DFT results

harmonic transition-state theory on RPBE//rev-vdW-DF2 run on the reaction Mo(NH2)(CO)2* → Mo(NH2)(CO)* + CO* on Mo/N-terminated β-Mo2N(001) finished: log10 of the site-normalized backward rate constant in s⁻¹ at unit coverages, 300 °C = 5.6